{"formula": "clinocervantite (SbO2)", "case": "(110) facet, t_film = 7.9 Å", "xc": "DFT-PBEsol", "γ_surf [J/m2]": 1.19}
{"formula": "monoclinic BeZnSTe(010) surface", "sg": "Cm", "case": "t_film = 3.9 Å", "xc": "DFT-PBEsol", "γ_surf [J/m2]": 0.29}
{"formula": "zircon-type LuVO4", "sg": "I41/amd", "case": "(110) surface, 5.0 Å film", "xc": "DFT-r2SCAN", "γ_surf [J/m2]": 0.93}
{"formula": "orthorhombic Li2CuO2(010) surface", "sg": "Immm", "case": "t_film = 3.7 Å", "xc": "DFT-PBE", "γ_surf [J/m2]": 0.57}